Calculated properties

rutile TiO2 [P42/mnm], Ta on Ti's site, charge 0, spin 1/2, about C2v symmetry, nucleus: Ti with 6 O at 2.00 to 2.03 Å, with the most spin
functional: HSE06
remark: hardly checked against measurements for such a metal; the defect's images may have set the spin's place; much of the isotropic part may be the PAW potential's error; the orbital term is left out, and may be large
⁴⁷Ti principal hyperfine coupling constant (smallest in magnitude): 10.2 MHz
⁴⁷Ti hyperfine matrix eigenvalue with the second-largest absolute value: 21.4 MHz
⁴⁷Ti principal hyperfine coupling constant (largest in magnitude): 54.9 MHz
core-polarization (CP) term of the ⁴⁷Ti contact hyperfine interaction: 47.1 MHz